Computed values

[DFT-HSE06] beryllium zinc sulfide BeZn2S3 (space group Imm2), (010) surface plane, slab thickness = 21.9 Å: mean distance to the closest neighbouring atom = 2.182 Å, height difference between the highest and lowest nuclei in the film = 20.32 Å, shortest nearest-neighbor distance = 2.079 Å
[DFT-HSE06] MnSe (space group P63mc), (10-10) surface, 3.6 Å film (remark: not the ground state): mean distance to the closest neighbouring atom = 2.490 Å, height difference between the highest and lowest nuclei in the film = 1.702 Å, shortest nearest-neighbor distance = 2.490 Å
[DFT-PBEsol] zirconium titanium molybdenum nitride Zr2Ti4MoN7 (space group C2/m), (001) surface plane, slab thickness = 13.5 Å: mean distance to the closest neighbouring atom = 2.049 Å, height difference between the highest and lowest nuclei in the film = 12.37 Å, shortest nearest-neighbor distance = 1.921 Å
[DFT-r2SCAN] CaMg2Rh (space group Pnma), (010) surface, 7.8 Å film: mean distance to the closest neighbouring atom = 2.740 Å, height difference between the highest and lowest nuclei in the film = 6.795 Å, shortest nearest-neighbor distance = 2.632 Å